{"formula": "SrCsAsO3", "sg": "No. 143", "xc": "DFT (r2SCAN)", "formation energy [eV/atom]": -2.20}
{"formula": "GaNbSi", "sg": "No. 43", "xc": "r²SCAN+D4", "formation energy [eV/atom]": -0.41}
{"formula": "SrPb4Se5", "sg": "I4/mmm", "xc": "r²SCAN+rVV10", "formation energy [eV/atom]": -1.01}
{"formula": "RuHfP", "sg": "No. 129", "xc": "DFT (r2SCAN)", "formation energy [eV/atom]": -0.99}
{"formula": "orthorhombic PdSe2", "sg": "No. 61", "xc": "r²SCAN+rVV10", "formation energy [eV/atom]": -0.31}
{"formula": "PaFeC2", "sg": "P4/nmm", "xc": "DFT (r2SCAN)", "formation energy [eV/atom]": -0.28}
{"formula": "Au3Pt9Zr9Y3Sb16", "sg": "No. 160", "xc": "DFT (r2SCAN)", "formation energy [eV/atom]": -0.85}
{"formula": "MnCs3O3", "sg": "No. 2", "xc": "r²SCAN+U", "formation energy [eV/atom]": -1.65}